Simulation summary

formula	space group	theory	formation energy per atom [eV/atom]
Ca4 Ga3 Si5	Pmm2	r²SCAN	-0.48